DFT results

- Mg4CdS4Te (I4/m): DFT (r2SCAN) calculated band gap 1.52 eV
- rhombohedral PbSnAlKO6 (R3): DFT (PBEsol) calculated band gap 0.26 eV
- rhombohedral ZnCu2Ag2 (R-3m): hybrid DFT (HSE06) calculated band gap 0.00 eV
- orthorhombic Ir5RuMoTa (Pmm2): hybrid DFT (HSE06) calculated band gap 0.00 eV
- rhombohedral Ag2KAsCl6 (R-3): hybrid DFT (HSE06) calculated band gap 4.20 eV
- V2MoCrN4 (P-6m2): hybrid DFT (HSE06) calculated band gap 0.00 eV
- TmMn2Ge2 (I4/mmm), -3% biaxial strain in the (110) plane: HSE03 calculated band gap 0.00 eV
- monoclinic Sn3AgNi3 (Cm): BEEF-vdW calculated band gap 0.00 eV
- GaCl3 (P-1): DSH calculated band gap 7.69 eV
- tetragonal Ga2Zn4N (I4_1/amd): mBEEF calculated band gap 0.00 eV
- orthorhombic Cu2O (Imma), +0.5% biaxial strain parallel to (010): DFT (r2SCAN) (remark: doubtful: the gap is so narrow that the bands may be crossed or inverted) calculated band gap 0.04 eV; vs measured: unstrained Cu2O (Pn-3m): band gap 2.1 eV (direct)
- Ba6Re2N6O (R-3), -0.8% biaxial strain in the (0001) plane: SOGGA calculated band gap 0.00 eV
- orthorhombic ordered Sn0.25Ge0.75Se0.75Te0.25 (Amm2), -1% biaxial strain parallel to (100): vdW-DF-C09 calculated band gap 0.33 eV
- monoclinic Sn2H2Cl4 (P2_1/c), 1 GPa: DD-RSH-CAM calculated band gap 5.53 eV
- tetragonal MnLi4Te4 (I-42m): DFT-LDA calculated band gap 0.00 eV
- Pt9LiAg2 (P-3m1), -0.8% biaxial strain in the (0001) plane: DFT (r2SCAN) calculated band gap 0.00 eV